{"compound": "In₃PtTi₁₂", "space_group": "P4/mmm", "system": "neutral point defect Va_In (site 2 of 2), 32-atom cell", "method": "GGA-PBEsol", "density of states within about 0.4 eV of the Fermi energy [states/eV per atom]": 1.470}
{"compound": "CoCrTi₂", "space_group": "P4/mmm", "system": "(110) surface plane, 6.3 Å film", "method": "PBEsol+DMFT", "calculated band gap [eV]": 0.0}